At the r²SCAN+U level, Na2BaCoV2O8 (space group P-3) shows an elastic constant (C11) of 130 GPa, an elastic constant (C12) of 67.7 GPa, an elastic constant (C13) of 45.6 GPa, an elastic constant (C33) of 135 GPa, an elastic constant (C44) of 32.4 GPa and an elastic constant (C14) of -6.0 GPa. According to r²SCAN+rVV10, La4AgSe2S (space group P2/m) has an elastic constant (C46) of 17.3 GPa. According to r2SCAN meta-GGA, Ba2YTaO6 (space group Fm-3m) has an elastic constant (C11) of 302 GPa, an elastic constant (C12) of 75.3 GPa and an elastic constant (C44) of 73.6 GPa. According to r²SCAN+U, SrV10O15 (space group Cmce) has an elastic constant (C44) of 106 GPa, an elastic constant (C55) of 101 GPa and an elastic constant (C66) of 79.7 GPa. According to r2SCAN meta-GGA, Y2RuIr3Ga4 (space group P-4m2) has an elastic constant (C11) of 198 GPa, an elastic constant (C12) of 97.2 GPa, an elastic constant (C13) of 133 GPa, an elastic constant (C33) of 192 GPa, an elastic constant (C44) of 13.9 GPa and an elastic constant (C66) of 32.1 GPa. At the r²SCAN+rVV10 level, C5H12Br3Cu2N (space group P-1) shows an elastic constant (C24) of -0.9 GPa, an elastic constant (C25) of 1.2 GPa, an elastic constant (C26) of -0.4 GPa, an elastic constant (C34) of 0.1 GPa, an elastic constant (C35) of 0.5 GPa and an elastic constant (C36) of 0.9 GPa. According to r2SCAN meta-GGA, CuP3O9 (space group Cc) has an elastic constant (C44) of 50.5 GPa, an elastic constant (C55) of 54.6 GPa, an elastic constant (C66) of 64.9 GPa, an elastic constant (C15) of -14.9 GPa, an elastic constant (C25) of 1.3 GPa and an elastic constant (C35) of -3.5 GPa. At the r²SCAN+rVV10 level, ZnS2O6F2 (space group P-3) shows an elastic constant (C15) of -0.7 GPa.